Calculated properties

1. anatase TiO2 in I41/amd, Al on Ti's site, charge 0, spin 1/2, about Cs symmetry, nucleus: Ti with 6 O at 1.88 to 2.28 Å, 2.28 Å from the atom with the most spin: PBEsol on HSE06 geometries (remark: a lower, rearranged state exists) isotropic HFCC of titanium-47 1.57 MHz, ⁴⁷Ti anisotropic hyperfine coupling b (A∥ = a + 2b) 0.06 MHz, nuclear quadrupole coupling constant CQ of ⁴⁷Ti 23.7 MHz, site spin magnetisation (Voronoi-cell integration) -0.010 electrons
2. tetragonal SrTiO3 in I4/mcm, vacancy of Sr next to interstitial H, charge 0, spin 1/2, about C1 symmetry, nucleus: Ti with 6 O at 1.84 to 2.10 Å, 2.06 Å from the atom with the most spin: HSE06 hybrid DFT (remark: this charge is never the stable one; some of the distortion may be the host's own) isotropic HFCC of titanium-47 3.50 MHz, ⁴⁷Ti anisotropic hyperfine coupling b (A∥ = a + 2b) -0.21 MHz, nuclear quadrupole coupling constant CQ of ⁴⁷Ti -13.1 MHz, nuclear quadrupole coupling asymmetry η 0.59, site spin magnetisation (Voronoi-cell integration) -0.028 electrons, Ns↑ − Ns↓ in the atom's PAW sphere -0.001 electrons